With optB88-vdW, we obtain for La substituting for Ba in LiBaP [P-6m2] (1 in 8) (remark: doubtful: it includes the strain energy of another functional's geometry) a substitution energy E$_{sub}$ of 0.18 eV. With GGA-PBEsol, we obtain for a germanium dopant on an antimony site ($\mathrm{Ge_{Sb}}$) in LaRhNiSnSb [Cmme] (1 in 6) a substitution energy E$_{sub}$ of 0.03 eV. With SG4, we obtain for a scandium dopant on a tantalum site ($\mathrm{Sc_{Ta}}$) (site 2 of 3) in Ta$_{3}$Nb$_{2}$VC$_{6}$ [P3m1] (1 in 12) (remark: doubtful: it includes the strain energy of another functional's geometry) a substitution energy E$_{sub}$ of -0.63 eV. With LDA, we obtain for a sodium dopant on an aluminum site ($\mathrm{Na_{Al}}$) (site 1 of 2) in strontium dialuminate [C2/c] (1 in 8) (remark: doubtful: it includes the strain energy of another functional's geometry) a substitution energy E$_{sub}$ of 8.74 eV. With GGA-PBEsol, we obtain for a germanium dopant on an antimony site ($\mathrm{Ge_{Sb}}$) (site 2 of 5) in Ga$_{2}$Al$_{4}$AsSb$_{5}$ [C2] (1 in 15) a substitution energy E$_{sub}$ of 0.74 eV. Calculations on a lithium dopant on a zinc site ($\mathrm{Li_{Zn}}$) in silver zinc iodide [Pmn2$_{1}$] (1 in 4) with SevenNet-0 (machine-learned potential) yield a substitution energy E$_{sub}$ of -0.74 eV. Calculations on P substituting for Sb (5-fold site) in LaCu2Sb2 [Cmme] (1 in 12) with PET-OMAD-S (machine-learned potential) yield a substitution energy E$_{sub}$ of -0.74 eV. Calculations on As substituting for Se in Zn7S4Se3 [R3] (1 in 6) with HSE yield a substitution energy E$_{sub}$ of 2.78 eV. Calculations on an arsenic dopant on a sulfur site ($\mathrm{As_{S}}$) (site 2 of 3) in NbW$_{3}$S$_{3}$Se$_{5}$ [Pm] (1 in 6) with HSE (remark: doubtful: it includes the strain energy of another functional's geometry) yield a substitution energy E$_{sub}$ of 2.03 eV. With N12, we obtain for a palladium dopant on a platinum site ($\mathrm{Pd_{Pt}}$) (next to 6 Te) in Pt$_{2}$Te$_{3}$ [R-3m] (1 in 16) (remark: doubtful: it includes the strain energy of another functional's geometry) a substitution energy E$_{sub}$ of 0.29 eV. Calculations on an arsenic dopant on a phosphorus site ($\mathrm{As_{P}}$) in SrRh$_{2}$P$_{2}$ [I4/mmm] (1 in 10) with GGA-PBEsol yield a substitution energy E$_{sub}$ of 0.43 eV. With r²SCAN, we obtain for an iron dopant on a platinum site ($\mathrm{Fe_{Pt}}$) in B20 PtAl (1 in 16) (remark: doubtful: it includes the strain energy of another functional's geometry) a substitution energy E$_{sub}$ of 2.19 eV. With GGA-PBEsol, we obtain for a silver dopant on an indium site ($\mathrm{Ag_{In}}$) in D022 Pd$_{3}$In (1 in 8) a substitution energy E$_{sub}$ of 1.79 eV. With HSE, we obtain for an indium dopant on a silicon site ($\mathrm{In_{Si}}$) (4-fold site) in Zr$_{2}$NiSi$_{2}$ [C2/m] (1 in 12) a substitution energy E$_{sub}$ of 2.01 eV. Calculations on Sn substituting for Nb in KNbO3 [Amm2] (1 in 8) with AM05 (remark: doubtful: it includes the strain energy of another functional's geometry) yield a substitution energy E$_{sub}$ of 5.04 eV. With PET-MAD-S 1.6 (machine-learned potential), we obtain for Se substituting for Sb (site 1 of 4) in Al6NAsSb4 [C2] (1 in 16) a substitution energy E$_{sub}$ of -1.32 eV. Calculations on Sb substituting for Sn in GeSi2C2Sn [P63mc] (1 in 8) with PET-OMat-S (machine-learned potential) yield a substitution energy E$_{sub}$ of 1.41 eV. With rMS-RPBEl, we obtain for a cadmium dopant on an indium site ($\mathrm{Cd_{In}}$) in Ba$_{5}$Pt$_{2}$In [Fmmm] (1 in 4) a substitution energy E$_{sub}$ of 0.40 eV. Calculations on an arsenic dopant on a nitrogen site ($\mathrm{As_{N}}$) (site 8 of 8) in ordered In$_{0.5}$Ga$_{0.5}$N [Cm] (1 in 16) with MACE-MPA-0 (machine-learned potential) yield a substitution energy E$_{sub}$ of 1.78 eV. With r2SCAN+SOC, we obtain for Rh substituting for Si in Nb5Si3 [P63/mcm] (1 in 12) (remark: doubtful: it includes the strain energy of another functional's geometry) a substitution energy E$_{sub}$ of 1.09 eV. Calculations on a cadmium dopant on a zinc site ($\mathrm{Cd_{Zn}}$) in kesterite-type Cu$_{2}$ZnGeTe$_{4}$ (1 in 4) with r²SCAN yield a substitution energy E$_{sub}$ of 0.18 eV. Calculations on a copper dopant on a palladium site ($\mathrm{Cu_{Pd}}$) (10-fold site) in Pd$_{5}$S$_{2}$ [P-1] (1 in 20) with rev-vdW-DF2 (remark: doubtful: it includes the strain energy of another functional's geometry) yield a substitution energy E$_{sub}$ of 0.07 eV. With GGA-PBEsol, we obtain for a tin dopant on an aluminum site ($\mathrm{Sn_{Al}}$) in La$_{5}$Pd$_{2}$Al [Fmmm] (1 in 4) a substitution energy E$_{sub}$ of -1.27 eV. Calculations on an antimony dopant on a gallium site ($\mathrm{Sb_{Ga}}$) (site 1 of 2) in monoclinic digallium trisulfide [Cc] (1 in 24) with PET-OMat-S (machine-learned potential) yield a substitution energy E$_{sub}$ of 1.92 eV. With GGA-PBEsol, we obtain for a rhenium dopant on a cadmium site ($\mathrm{Re_{Cd}}$) in Cu$_{2}$CdGeTe$_{4}$ [I-42m] (1 in 4) a substitution energy E$_{sub}$ of 3.27 eV. Calculations on O substituting for N (3-fold site) in Zr3N4 [R-3m] (1 in 28) with r²SCAN yield a substitution energy E$_{sub}$ of -1.89 eV. With MACE-MPA-0 (machine-learned potential), we obtain for a silver dopant on a zinc site ($\mathrm{Ag_{Zn}}$) (site 1 of 3) in Mg$_{2}$Zn$_{5}$O$_{7}$ [C2/m] (1 in 15) a substitution energy E$_{sub}$ of 2.72 eV. With GGA-PBEsol, we obtain for a molybdenum dopant on a magnesium site ($\mathrm{Mo_{Mg}}$) in post-perovskite magnesium metagermanate (1 in 6) a substitution energy E$_{sub}$ of 6.00 eV. With r²SCAN, we obtain for a bismuth dopant on a tantalum site ($\mathrm{Bi_{Ta}}$) in ZrTi$_{2}$TaN$_{4}$ [P2/m] (1 in 4) a substitution energy E$_{sub}$ of 6.58 eV. With HSE, we obtain for a chlorine dopant on a sulfur site ($\mathrm{Cl_{S}}$) (site 2 of 3) in La$_{3}$CuGeS$_{7}$ [P6$_{3}$] (1 in 14) a substitution energy E$_{sub}$ of 0.97 eV. With LDA, we obtain for Zn substituting for Cd in H2CdO2 [Cm] (1 in 6) (remark: doubtful: it includes the strain energy of another functional's geometry) a substitution energy E$_{sub}$ of -0.66 eV. Calculations on a gadolinium dopant on a cadmium site ($\mathrm{Gd_{Cd}}$) in rock-salt cadmium monoxide (1 in 16) with SevenNet-l3i5 (machine-learned potential) yield a substitution energy E$_{sub}$ of -5.33 eV.